Computed values

Task: estimate the TM result for Sc4NSe3 (Cmmm).
Answer: density of states within about 0.2 eV of the Fermi energy 0.398 states/eV per atom

Task: estimate the DFT (r2SCAN) result for GaAl2Lu2N5 (R-3m, No. 166) (uniaxially strained by -3.6% along [1-100], zero transverse strain).
Answer: nearest-neighbor distance averaged over all atoms 2.101 Å, minimum first-shell coordination distance d_min of N 2.047 Å and d_max from N to its first coordination shell 2.275 Å

Task: estimate the hybrid DFT (HSE06) result for Cr3Nb (Immm, No. 71).
Answer: density of states within about 0.2 eV of the Fermi energy 0.467 states/eV per atom, average Fermi velocity 6.068 10⁵ m/s, Hill-averaged shear modulus GH 95.27 GPa, VRH Young's modulus 253.3 GPa, Poisson's ratio νH in the Hill approximation 0.329 and longitudinal sound speed in the polycrystalline material 6.826 km s⁻¹

Task: estimate the PET-MAD-S 1.6 (machine-learned potential) result for YAg2Ga2 (I4/mmm).
Answer: c44 43.15 GPa, Poisson's ratio νH in the Hill approximation 0.368, longitudinal sound speed in the polycrystalline material 4.060 km s⁻¹, speed of sound (shear waves, polycrystal) 1.855 km s⁻¹ and elastic-constant Debye temperature TD 231.9 K